Simulation summary

With PBEsol ΔSCF on r²SCAN+rVV10 geometries, we obtain for a surface Hf atom (bonded to 6 O, and to O of the adsorbate; 2.0 Å below the adsorbate-free surface's top heavy atom) beside intact adsorbed EtOH on hydroxylated monoclinic HfO2(-111), with 2.3 terminal OH, 2.3 bridging OH and 2.3 H2O per nm² (coverage 0.76 per nm²) (remark: its lab check passed, but had no case like this; less sure for a transition metal in a compound) a core-level Hf 4f7/2 binding-energy shift (relative to the substrate's own line) of 0.24 eV.

Calculations on an antiparallel bilayer of GaSe-type AlS in AbbA BaaB stacking (sites lettered from the bottom, anions in capitals) with LDA (remark: not checked against measurements) yield an interlayer spacing between the facing atomic planes of 3.104 Å, an interlayer shear mode of rigid layers of 19.8 cm-1 and an interlayer breathing mode of rigid layers of 39.6 cm-1.

With LAK on r²SCAN geometries, we obtain for a Ga atom (bonded to 4 O; 3.76 Å from the defect) at an O vacancy holding one H (charge -1; as H on metal; the missing O was bonded to 3 In; nearest metals In at 1.4 Å, In at 2.2 Å, In at 2.6 Å, In at 3.6 Å and Ga at 3.8 Å) in amorphous In-Ga-Zn-O (In:Ga:Zn = 4:1:1) (remark: such values missed their lab check; a learned potential made the glass; metals trap two of the electrons, and in HSE06 such forms are almost never as stable as charge +1; includes a lasting rearrangement of the glass) a quadrupole coupling C_Q of ⁷¹Ga of -10.2 MHz.

Calculations on an O atom (bonded to 2 In and 1 Ga; 3.34 Å from the defect) at an O vacancy holding one H (charge +1; as H on metal; the missing O was bonded to 1 In and 2 Ga; nearest metals Ga at 1.8 Å, Ga at 1.9 Å, In at 2.4 Å, Ga at 3.2 Å and Ga at 3.5 Å) in amorphous In-Ga-Zn-O (In:Ga:Zn = 1:4:1) with LAK on r²SCAN geometries (remark: such values missed their lab check; a learned potential made the glass) yield a quadrupole coupling C_Q of ¹⁷O of 5.00 MHz.

Calculations on the reaction Zr-O + NH3 → Zr-NH2 + H-O of one molecule with one Zr-O bond in ZrSiO4 in the amorphous state (at one 1.98 Å bond picked for a low transition state, with the attacked Zr bonded to 6 O, and the leaving O to 2 Zr at an angle of 103° to the bond) with rev-vdW-DF2 on r²SCAN+rVV10 geometries (remark: not checked against measurements; a learned potential made the glass; other bonds change too; the search is unsure in glasses with a metal) yield an energy of the molecule beside the bond before it reacts (relative to the free gas and the empty glass) of -1.05 eV.

Calculations on a Si dangling bond (two O neighbors and one Si neighbor) near the interface between SiO2 and Si0.75Ge0.25(110) pseudomorphically strained to Si (1.4 Å into the amorphous SiO2 from interface 1, total charge 0, reaction: Si-F + H2O → Si-OH + HF) with r²SCAN (remark: one path at one site in one model; an end point may not be fully relaxed; more than one step, with one saddle converged; not checked against measurements) yield a reverse barrier of 0.95 eV.

With rev-vdW-DF2//r²SCAN+rVV10, we obtain for NH2 adsorbed on bare tetragonal SrTiO3(001), TiO2-ended (coverage 0.83 per nm², intact) (remark: not checked against measurements; the real surface's reconstruction is left out) an adsorption energy (negative if bound) of -1.23 eV.

Calculations on ferroelectric orthorhombic (Pca2_1) Hf0.5Zr0.5O2(111) sandwiched between short-circuited Pt(111) electrodes (6 cation planes thick, ordered alloy, fcc Pt strained to fit the film, abrupt single-domain model, polarization counted from cubic fluorite, with Ta in place of all the outermost cations and 1/2 O added for each outermost cation at its top interface, polarized toward the top interface, at the interface that the polarization points toward) with r²SCAN+rVV10 (remark: not checked against measurements; an electrode reconstructed; the film reconstructed here) yield a distance from the film's outermost cations to the electrode's first plane of 3.27 Å, a buckling of the electrode's first plane of 0.19 Å, a Bader charge of the nearer half of the electrode of -0.31 e/nm², a mean Bader charge of the film's outermost O of -1.14 e and a greatest height of the film's O beyond its outermost cations of 1.04 Å.

With r²SCAN+rVV10, we obtain for an individual boron atom on otherwise adsorbate-free germanium (100) with rows of buckled dimers forming a p(2×2) structure (remark: a lower site may have been missed; the adatom is metastable, as it's lower once it enters or rearranges the surface) a distance to the nearest Ge atom (at its lowest site) of 1.99 Å, a height above the clean surface's outermost atom (at its lowest site) of 0.13 Å, a Bader charge (at its lowest site) of -0.35 e and a magnitude of its Hirshfeld spin moment (at its lowest site) of 0.04 μB.

With r²SCAN molecular dynamics, we obtain for the recoil ejection of AlF(OH) from the surface of rearranged form of amorphous Al2O3 with OH, then modified (added HF: 0.9 per nm²) (kick along the outward normal to the group AlF(OH) as a whole, which has 2 Al-O bonds to the surface and whose Al lies 2.05 Å below the highest atom, 1.11 nm² cell at 0 K, one trajectory after a recoil of 16.22 eV) (remark: a learned potential made the glass) a kinetic energy of the AlF(OH) along the normal (at 68.78 fs) of 3.59 eV, a kinetic energy of the AlF(OH) along the normal (at 85.72 fs) of 2.55 eV and a kinetic energy of the AlF(OH) along the normal (at 103.72 fs) of 2.21 eV.

With HISS, we obtain for F interstitial in amorphous In-Ga-O (In:Ga = 3:1) (mean over sites) (remark: a learned potential made the glass; not checked against measurements; a lower hop is often missed; one hop doesn't show how mobile it is) a lowest single-hop barrier (charge -1, F moves to another place) of 0.99 eV.

Calculations on the ligand transfer F* + Ga(NMe2)3 → NMe2* + GaF(NMe2)2, which hands NMe2 to a top In atom (originally bonded to 3 O and 3 F) on F-terminated bixbyite In2O3(111) (3.4 F nm⁻²) (1.78 nm² cell) with r²SCAN+rVV10 yield a zero-point correction to the transition-state energy (relative to the separated reactants) of -0.02 eV.

With LDA, we obtain for layered hexagonal (held flat) AlN with Mg on 12.5% of the cation sites and Hf on 12.5% of the cation sites, with the dopants confined to every second basal plane (stress-free, Al36Mg6Hf6N48 cell) (remark: not checked against measurements) a lattice constant a of 3.368 Å and a lattice constant c of 4.213 Å.

Calculations on RuCl2(CO)3 on RuAl(100) with Al termination and an Cl precoverage of 3.7 per nm² (1.07 nm² cell) with RPBE//rev-vdW-DF2 (remark: the same calculation in rev-vdW-DF2 missed its lab check on clean surfaces; the search may have missed a lower arrangement of the layer) yield an adsorption energy (negative if bound) of -2.25 eV.

With r²SCAN on HSE06 geometries, we obtain for the Hf–Li complex (Hf(Al)–Li(Al)) in AlN (charge +1, spin 1, about Cs symmetry, nucleus: Li with 4 N at 1.93 to 2.14 Å, part of the defect, 2.14 Å from the atom with the most spin) an isotropic ⁷Li hyperfine coupling a of 0.49 MHz, an axial ⁷Li hyperfine coupling b (A∥ = a + 2b) of -1.87 MHz, a quadrupole coupling eQVzz/h of ⁷Li of 0.27 MHz and a net spin on the atom (in its Voronoi cell) of 0.078 electrons.

Calculations on the gas-phase oxidative addition CoCl2 + H2O → CoH(OH)Cl2 with PW6B95-D3(BJ)//ωB97X-D3(BJ) (remark: the same calculation in ωB97M-V missed its lab check on activation energies) yield an activation enthalpy at 298 K (from separated reactants, doublet path) of 263.1 kJ/mol.

With ωB97X-D3(BJ), we obtain for the transition state of the gas-phase oxygen transfer Pt(acac)2 + N2O → PtO(acac)2 + N2 (singlet path; acac: acetylacetonate) a magnitude of the imaginary frequency of 678 cm-1 and a total Hirshfeld charge on the first reactant's atoms of 0.25 e.

Calculations on Al2Pt [Fm-3m] (fluorite-type structure, under a constant hydrostatic pressure of 4 GPa, in tension along [100], other stresses relaxed, stress and strain counted from the hydrostatic state) with r²SCAN (remark: past the first instability in r2SCAN) yield a strain enthalpy (at 25% tensile strain) of 243.1 meV/atom, a strain enthalpy (at 27.5% tensile strain) of 294.0 meV/atom, a strain enthalpy (at 30% tensile strain) of 349.8 meV/atom, a strain enthalpy (at 32.5% tensile strain) of 410.8 meV/atom, a strain enthalpy (at 35% tensile strain) of 477.0 meV/atom and a strain enthalpy (at 37.5% tensile strain) of 547.7 meV/atom.

Calculations on a Zn atom (bonded to 3 O and 1 H; to 4 O without the defect; 1.69 Å from the defect) at an O vacancy holding two H (charge 0; as two H on metals; the missing O was bonded to 1 Ga and 3 Zn; nearest metals Ga at 1.7 Å, Zn at 2.2 Å, Zn at 2.4 Å, Zn at 2.5 Å and Zn at 3.3 Å) in amorphous Ga-Zn-O with Ga:Zn = 1:2 with r²SCAN (remark: such values missed their lab check; a learned potential made the glass; includes a lasting rearrangement of the glass) yield a quadrupole coupling C_Q of ⁶⁷Zn of -19.3 MHz and a field-gradient asymmetry η of 0.04.

Calculations on CH3CH2I* → C2H5* + I* on Cu(111) with harmonic transition-state theory on RPBE//rev-vdW-DF2 (remark: a structure isn't fully relaxed) yield a log10 of the backward rate constant in s⁻¹ (300 °C, per site at unit coverages) of 6.0 and a log10 of the reaction probability per collision from the gas (300 °C) of -7.5.

With r²SCAN ΔSCF on HSE06 geometries, we obtain for an Al atom (bonded to 3 O at 1.75 to 1.81 Å and 1 In at 2.89 Å; 1.6 Å from the defect's centre; 0.3 Å into the amorphous Al2O3 from the interface) at an O vacancy (charge 0; 0.6 Å into the amorphous In3GaZn2O8 from the interface) in a stack of amorphous Al2O3/amorphous In3GaZn2O8 heterostructure (remark: atoms' shifts narrowly missed their lab check; one small model of the interface; the frozen core made Al's shifts 12% off in test molecules) a core-level Al 2p binding-energy shift (relative to the mean line inside the amorphous Al2O3 without the defect) of -0.62 eV.

Calculations on an In atom (neighbours O at 2.04, 2.07 and 2.20 Å; nearest metal Ga at 3.03 Å; 1.58 Å from the defect) with the most spin in its sphere at an O vacancy with one H 3.2 Å away (charge 0; as H on metal; the missing O was bonded to 1 In and 2 Ga; the metals nearest to the vacant site are In at 1.6 Å, Ga at 2.0 Å, Ga at 2.7 Å, Ga at 3.5 Å and In at 3.7 Å) in amorphous In-Ga oxide (In:Ga = 1:1) with HSE06 on r²SCAN geometries (remark: not checked against measurements; a learned potential made the glass; this method's Ga and In couplings were 30 to 70% too small in two measured radicals; the isotropic part lacks core polarization; this form is never the stable one in HSE06) yield an isotropic ¹¹⁵In hyperfine coupling of 5046 MHz, a principal ¹¹⁵In hyperfine value (smallest in size) of 4928 MHz, a principal ¹¹⁵In hyperfine value (middle in size) of 4929 MHz and a principal ¹¹⁵In hyperfine value (largest in size) of 5281 MHz.

Calculations on an O atom (of a hydroxyl; neighbours In at 2.19 Å (which has 6 O), In at 2.34 Å (6 O), In at 2.49 Å (6 O); H at 0.979 Å; 0.98 Å from the defect) at interstitial H (charge +1; as a hydroxyl; nearest metals In at 2.5 Å, In at 2.7 Å, In at 2.7 Å, In at 2.8 Å and In at 2.9 Å) in amorphous In-Ga oxide (In:Ga = 2:1) (1 eV broadening, energy scale calibrated to ZnO's measured peak) with r²SCAN with half a core hole (remark: not checked against measurements; a learned potential made the glass) yield a peak cross-section of the O K-edge absorption (1st of 3 peaks) of 0.81 Mb, a peak cross-section of the O K-edge absorption (2nd of 3 peaks) of 1.18 Mb and a peak cross-section of the O K-edge absorption (3rd of 3 peaks) of 0.45 Mb.

With HSE06, we obtain for the Al vacancy (V(Al)) in rhombohedral perovskite AlLaO3 (net spin 2 μB at charge +1 and 1 μB at charge 0, in a metastable form at charge 0) (remark: the same atoms are lower as another defect) a mass-weighted displacement ΔQ between the charge states (+1/0) of 3.79 amu^½ Å and a largest displacement of an atom between the charge states (+1/0) of 0.32 Å.

With HSE06//r²SCAN+rVV10, we obtain for InP(110) slab, initially bare, with I surface coverage of 10.9 atoms per square nanometre (1.47 nm² cell) (remark: a rebuilt layer, which a real surface needn't reach; r2SCAN+rVV10 missed its lab check on level shifts) a shift of the vacuum level from the unmodified surface (against the potential deep in the slab) of 1.35 eV.

Calculations on the reaction B-O + CH3OH → B-OCH3 + H-O of one molecule with one B-O bond in Si28B6P4O75 glass (a borophosphosilicate with Si, B and P in the atomic proportions 14:3:2) (at one 1.35 Å bond picked for a low product, with the attacked B bonded to 3 O, and the leaving O to 1 B and 1 Si at an angle of 155° to the bond) with r²SCAN+rVV10 (remark: not checked against measurements; the glass is a bond-switching model) yield an energy of the molecule beside the bond before it reacts (relative to the free gas and the empty glass) of -0.75 eV.

With LAK on r²SCAN geometries, we obtain for cubic SrTiO3 (Pm-3m) doped with Cl on 1.23% of the O sites (6.2×10²⁰ cm⁻³) (periodic array of neutral dopants, at the undoped r2SCAN lattice, no spin-orbit coupling) (remark: the same calculation in HSE06 missed its lab check; forms that distort the whole host were lower) a Fermi level above the valence band edge of 2.664 eV, an optical effective mass of the electrons of 0.754 m_e and a unscreened plasma energy of 1.07 eV.

With r²SCAN, we obtain for an O atom (bonded to 2 In and 1 Ga; 3.24 Å from the defect) at interstitial H (charge -1; as a hydroxyl; nearest metals Zn at 2.7 Å, Ga at 2.7 Å, Ga at 2.9 Å, In at 2.9 Å and Ga at 3.2 Å) in amorphous In-Ga-Zn-O (In:Ga:Zn = 1:3:2) (remark: such values missed their lab check; a learned potential made the glass; metals trap two of the electrons, and in HSE06 such forms are almost never as stable as charge +1) a quadrupole coupling C_Q of ¹⁷O of 5.58 MHz and a field-gradient asymmetry η of 0.29.

Calculations on H2 adsorbed on the Ir(111) surface with 1.2 preadsorbed Cp ligands per nm² (1.61 nm² cell) with r²SCAN+rVV10//rev-vdW-DF2 (remark: the same calculation in rev-vdW-DF2 missed its lab check on clean surfaces; the clean surface's cell may differ in width) yield a change in adsorption energy from the clean surface (positive if weaker) of -0.04 eV.

With r²SCAN, we obtain for the vacancy–F complex (V(Si)–F(i)) in 4H-SiC (4H polytype, charge -3, on the Si site with 4 C at 1.88 to 1.89 Å) a Bader charge of Si (mean over 3 atoms 3.1 Å from the defect's centre) of 2.75 e, a Bader charge of Si (mean over 3 atoms 3.2 Å from the defect's centre) of 2.74 e, a Bader charge of C (one atom 3.2 Å from the defect's centre) of -2.74 e, a Bader charge of Si (mean over 2 atoms 3.6 Å from the defect's centre) of 2.75 e and a Bader charge of Si (one atom 3.7 Å from the defect's centre) of 2.75 e.

Calculations on a single adatom of Ga on a one-layer-thick MoTe2 sheet with r²SCAN+rVV10 yield a distance to the nearest Te atom (at the easiest hop's saddle) of 3.05 Å, a height above the clean surface's outermost atom (at the easiest hop's saddle) of 2.31 Å, a Bader charge (at the easiest hop's saddle) of 0.39 e and a magnitude of its Hirshfeld spin moment (at the easiest hop's saddle) of 0.23 μB.

With ωB97M-V//ωB97X-D3(BJ), we obtain for gaseous PtCl(cod) (name: chloro(1,5-cyclooctadiene)platinum) (remark: not checked against measurements) an adiabatic electron affinity (the anion is rearranged) of 1.77 eV.